Computed values

At the ωB97M-V/SMD//B3LYP-D4 level, the second saddle point along the reaction coordinate for In–P cleavage by OH⁻ in water (InP modeled as an InCl$_2$(H$_2$O)-PH$_2$ cluster) (3 further explicit waters, etchant at 1 mol/L, hydrolysis; at this point: In-P breaks) shows a In-P Wiberg bond order (bond to the leaving group) of 0.10 and an intrinsic atomic orbital charge on the leaving P of 0.07 e.

According to ωB97M-V/SMD//B3LYP-D4, the fourth transition state in the aqueous oxidation of the In-P bond of In(OH)2(H2O)-PH2 (a cluster model of InP) by H2O2 (1 further explicit water, etchant at 1 mol/L, multistep oxidation; at this point: In-P breaks) has a In-P Wiberg bond order (bond to the leaving group) of 0.22, an intrinsic atomic orbital charge on the central In of 1.52 e and an intrinsic atomic orbital charge on the leaving P of 0.60 e.